First-principles data

| Crystal | Symmetry | Method | Result |
|---|---|---|---|
| MnPd₄Pt₂ | P1 | r²SCAN | mean Bader basin volume V_Bader of Mn 10.4 Å³; mean Bader basin volume V_Bader of Pd 15.2 Å³; mean Bader basin volume V_Bader of Pt 17.0 Å³ |
| HfTiNi4 | F-43m | r²SCAN | mean Bader basin volume V_Bader of Hf 13.5 Å³; mean Bader basin volume V_Bader of Ti 10.5 Å³; mean Bader basin volume V_Bader of Ni 13.3 Å³ |
| BaSeO₃ | P2₁/c | r²SCAN | mean Bader basin volume V_Bader of Ba 24.5 Å³; mean Bader basin volume V_Bader of Se 16.9 Å³; mean Bader basin volume V_Bader of O 16.8 Å³ |
| BaAg3Bi2 | C2/m | r2SCAN+rVV10 | mean Bader basin volume V_Bader of Ba 29.5 Å³; mean Bader basin volume V_Bader of Ag 21.4 Å³; mean Bader basin volume V_Bader of Bi 34.8 Å³ |
| Co2NiSi | I-4m2 | r²SCAN | mean Bader basin volume V_Bader of Co 10.2 Å³; mean Bader basin volume V_Bader of Ni 10.5 Å³; mean Bader basin volume V_Bader of Si 11.1 Å³ |
| KSr3IrO6 | R-3c | r²SCAN | mean Bader basin volume V_Bader of K 16.8 Å³; mean Bader basin volume V_Bader of Sr 16.8 Å³; mean Bader basin volume V_Bader of Ir 11.2 Å³; mean Bader basin volume V_Bader of O 14.2 Å³ |
| Mn₃Cr₃O₈ | C2/m | r2SCAN+U | mean Bader basin volume V_Bader of Mn 10.5 Å³; mean Bader basin volume V_Bader of Cr 7.8 Å³; mean Bader basin volume V_Bader of O 12.2 Å³ |
| CsMnPO₄ | Pna2₁ | r2SCAN+U | mean Bader basin volume V_Bader of Cs 36.2 Å³; mean Bader basin volume V_Bader of Mn 12.5 Å³; mean Bader basin volume V_Bader of P 2.8 Å³; mean Bader basin volume V_Bader of O 17.4 Å³ |
| Sc₂Ru₅B₂Sb | P4/mbm | r²SCAN | mean Bader basin volume V_Bader of Sc 10.0 Å³; mean Bader basin volume V_Bader of Ru 16.9 Å³; mean Bader basin volume V_Bader of B 7.9 Å³; mean Bader basin volume V_Bader of Sb 16.8 Å³ |
| TiIr6Al5 | Immm | r²SCAN | mean Bader basin volume V_Bader of Ti 8.2 Å³; mean Bader basin volume V_Bader of Ir 22.5 Å³; mean Bader basin volume V_Bader of Al 4.3 Å³ |
| CrPaSb₂O₈ | Cmmm | r2SCAN+U | mean Bader basin volume V_Bader of Cr 8.5 Å³; mean Bader basin volume V_Bader of Pa 15.9 Å³; mean Bader basin volume V_Bader of Sb 12.1 Å³; mean Bader basin volume V_Bader of O 13.5 Å³ |
| BiTi4N2S | P-6m2 | r²SCAN | mean Bader basin volume V_Bader of Bi 27.3 Å³; mean Bader basin volume V_Bader of Ti 9.5 Å³; mean Bader basin volume V_Bader of N 12.3 Å³; mean Bader basin volume V_Bader of S 19.7 Å³ |
| IrPdAs | P4/nmm | r²SCAN | mean Bader basin volume V_Bader of Ir 16.3 Å³; mean Bader basin volume V_Bader of Pd 17.3 Å³; mean Bader basin volume V_Bader of As 14.2 Å³ |
| SrFe₂B₆ | Immm | r²SCAN | mean Bader basin volume V_Bader of Sr 14.5 Å³; mean Bader basin volume V_Bader of Fe 9.4 Å³; mean Bader basin volume V_Bader of B 8.4 Å³ |
| Hf₂AlSi | P2₁/m | r²SCAN | mean Bader basin volume V_Bader of Hf 16.1 Å³; mean Bader basin volume V_Bader of Al 15.5 Å³; mean Bader basin volume V_Bader of Si 24.3 Å³ |
| InSbS₄ | Imma | r²SCAN | mean Bader basin volume V_Bader of In 15.1 Å³; mean Bader basin volume V_Bader of Sb 15.1 Å³; mean Bader basin volume V_Bader of S 28.4 Å³ |
| CaOsSi | P4/nmm | r²SCAN | mean Bader basin volume V_Bader of Ca 15.2 Å³; mean Bader basin volume V_Bader of Os 23.1 Å³; mean Bader basin volume V_Bader of Si 22.4 Å³ |
| ordered Ba₀.₅Sr₁.₅PBr | Cm | r2SCAN+rVV10 | mean Bader basin volume V_Bader of Ba 28.8 Å³; mean Bader basin volume V_Bader of Sr 20.8 Å³; mean Bader basin volume V_Bader of P 42.6 Å³; mean Bader basin volume V_Bader of Br 42.5 Å³ |
| Sc₄GeCl₆ | Pbam | r2SCAN+rVV10 | mean Bader basin volume V_Bader of Sc 11.1 Å³; mean Bader basin volume V_Bader of Ge 28.7 Å³; mean Bader basin volume V_Bader of Cl 29.9 Å³ |
| Ti₂Ru₅AlB₂ | P4/mbm | r²SCAN | mean Bader basin volume V_Bader of Ti 9.4 Å³; mean Bader basin volume V_Bader of Ru 17.2 Å³; mean Bader basin volume V_Bader of Al 5.2 Å³; mean Bader basin volume V_Bader of B 7.2 Å³ |
| Li4Cr3VO8 | P2/m | r2SCAN+U | mean Bader basin volume V_Bader of Li 2.9 Å³; mean Bader basin volume V_Bader of Cr 7.5 Å³; mean Bader basin volume V_Bader of V 7.6 Å³; mean Bader basin volume V_Bader of O 12.4 Å³ |
| Zr₂SnN | P6₃/mmc | r²SCAN | mean Bader basin volume V_Bader of Zr 14.5 Å³; mean Bader basin volume V_Bader of Sn 27.5 Å³; mean Bader basin volume V_Bader of N 12.7 Å³ |
| MgSb₄Se₇ | P3̄m1 | r2SCAN+rVV10 | mean Bader basin volume V_Bader of Mg 6.3 Å³; mean Bader basin volume V_Bader of Sb 22.3 Å³; mean Bader basin volume V_Bader of Se 31.2 Å³ |
| AgPuTiS₄ | Imma | r²SCAN | mean Bader basin volume V_Bader of Ag 22.9 Å³; mean Bader basin volume V_Bader of Pu 19.7 Å³; mean Bader basin volume V_Bader of Ti 9.3 Å³; mean Bader basin volume V_Bader of S 26.2 Å³ |